Simulation summary

With r2SCAN ΔSCF on r2SCAN+rVV10 geometries, we obtain for a Si atom (bonded to 2 F, and to O of the surface) of intact adsorbed SiF2 on (OH + H)/Si(100)-(2×1) (one pair per dimer, all OH on one side of the row) (surface concentration Γ = 0.85 nm⁻²) (remark: its lab check passed, but had no case like this; the surface is metastable, as it has a lower form; at best metastable, as a reacted form is lower) an E_B(Si 2p3/2) (adsorbate-free surface E_vac = 0, calibrated to one experimental line) of 106.58 eV, a XPS chemical shift of Si 2p3/2 from the substrate component of 3.01 eV, a Si 2p3/2 core-level shift excluding final-state screening, relative to the same line of the substrate of 0.78 eV and a final-state relaxation term in BE(Si 2p3/2) − BE(substrate Si 2p3/2) of 2.23 eV. With HSE06 ΔSCF on r2SCAN+rVV10 geometries, we obtain for a surface Si atom (bonded to 3 N; 0.1 Å below the adsorbate-free surface's top heavy atom) beside intact adsorbed O3 on pristine (10-10) facet of β-phase Si3N4 (surface concentration Γ = 0.76 nm⁻²) (remark: its lab check passed, but had no case like this; a bond of the surface opens) an E_B(Si 2p3/2) (adsorbate-free surface E_vac = 0, calibrated to one experimental line) of 108.73 eV and a XPS chemical shift of Si 2p3/2 from the substrate component of 1.29 eV. Calculations on a surface Si atom (bonded to O and 2 C, and to C of the adsorbate; 1.4 Å below the adsorbate-free surface's top heavy atom) beside reacted CH2 (turned into C2H5 (with CH3 from the slab, on Si)) on (101) surface of α-cristobalite SiO2 bearing 2.4 trimethylsiloxy and 2.4 OH groups per square nanometer (surface concentration Γ = 0.61 nm⁻²) with HSE06 ΔSCF on r2SCAN+rVV10 geometries (remark: its lab check passed, but had no case like this; one of several forms of this termination; other products may be lower) yield an E_B(Si 2p3/2) (adsorbate-free surface E_vac = 0, calibrated to one experimental line) of 105.59 eV and a XPS chemical shift of Si 2p3/2 from the substrate component of -2.28 eV. Calculations on a surface Si atom (bonded to Si and 2 Ge, and to O of the adsorbate; 2.7 Å below the adsorbate-free surface's top heavy atom) beside intact adsorbed O2 on Cl-terminated Si0.5Ge0.5(100)-(2×1) (one Cl per dimer atom) (surface concentration Γ = 0.82 nm⁻²) with r2SCAN ΔSCF on r2SCAN+rVV10 geometries (remark: one random arrangement of the alloy; at best metastable, as a reacted form is lower; a bond of the surface opens) yield an E_B(Si 2p3/2) (adsorbate-free surface E_vac = 0, calibrated to one experimental line) of 105.86 eV, a XPS chemical shift of Si 2p3/2 from the substrate component of 0.55 eV, a Si 2p3/2 core-level shift excluding final-state screening, relative to the same line of the substrate of 0.40 eV and a final-state relaxation term in BE(Si 2p3/2) − BE(substrate Si 2p3/2) of 0.15 eV.